Sr2SbSnP (No. 2) by HSE06 → a 4.438 Å, length of lattice vector b 7.106 Å, lattice constant c 11.12 Å
Zr6MnS2 (P31m) by PBEsol+DMFT → largest long-lived d-shell local moment in the paramagnetic state 0.497 Bohr magnetons, largest instantaneous d-shell moment m_inst 2.007 Bohr magnetons
(10-10)-oriented AlGa2Pd4Sc surface (No. 166), 3.8-Å-thick slab by HSE12 (remark: doubtful: it includes the strain energy of another functional's geometry) → specific surface energy 1.4 J m⁻²
Sb4Te3 (No. 166), Mg at the Sb position (Mg_Sb) (6-fold site), on 1 of 16 sublattice sites by WC → ΔE_sub -1.5 eV
(0 1 0)-oriented nickel tungstate surface (No. 13), 16.9-Å-thick slab by vdW-DF (remark: not the ground state; doubtful: it includes the strain energy of another functional's geometry) → specific surface energy 0.9 J m⁻²
Zr6ZnBiSb (P-6) by r2SCAN → DOS near E_F (about ±0.4 eV) 0.626 states/eV per atom, enthalpy of mixing ΔH_mix from the P-62m end members Zr6ZnSb2 and Zr6ZnBi2 -0.019 meV atom⁻¹
VMoS4 (No. 8) by MACE-MPA-0 (machine-learned potential) (remark: doubtful: it includes the strain energy of another functional's geometry) → ΔH_f -0.8 eV/atom
(11-20)-oriented Ag3Au2La4 surface (No. 164), 10.2-Å-thick slab by HSE06 → computed band gap E_g 0.0 eV
ordered Sr0.5Ca1.5Si (No. 26) by r2SCAN → cell volume per atom 29 Å^3/atom
CoHf3Si3 (No. 12), Sb at the Si position (Sb_Si) (next to 3 Co, 5 Hf and 1 Si), with 16.7% antimony by r2SCAN → a 9.759 Å, length of lattice vector b 3.849 Å, lattice constant c 13.06 Å, average nearest-neighbor distance at the 9-coordinate dopant site 2.771 Å, per-atom volume change ΔV/V_0 4.662 %
ordered In0.125Al0.875N (No. 6), neutral N-site vacancy (V_N) (site 5 of 8), 32-atom simulation cell, with respect to the elemental phases by LDA (remark: doubtful: it includes the strain energy of another functional's geometry) → formation enthalpy 6.2 eV
HfNb2Ti3C6 (C2/m), B substituting for C (site 2 of 2), 1 in 18 by r²SCAN+SOC (remark: doubtful: it includes the strain energy of another functional's geometry) → ΔE_sub 0.7 eV
ordered BaSe0.25Te0.75 (No. 65), Sb at the Se position (Sb_Se), on 1 of 4 sublattice sites by optB86b-vdW (remark: doubtful: it includes the strain energy of another functional's geometry) → ΔE_sub 2.9 eV
CoCaOS (No. 36), neutral native Co interstitial (Co_i), calculated in a cell of 32 atoms by Hartree-Fock → total magnetic moment per cell 3 Bohr magnetons, largest atomic spin magnetic moment 2.737 Bohr magnetons
CuAu11Sr (No. 2), neutral Cu-on-Au antisite defect (Cu_Au) (next to 8 Au and 2 Cu), calculated in a cell of 26 atoms by r2SCAN (remark: doubtful) → DOS near E_F (about ±0.4 eV) 0.244 states/eV per atom
A15 IrV3, Li at the Ir position (Li_Ir), on 1 of 8 sublattice sites by HSE06 → DOS near E_F (about ±0.4 eV) 0.508 states/eV per atom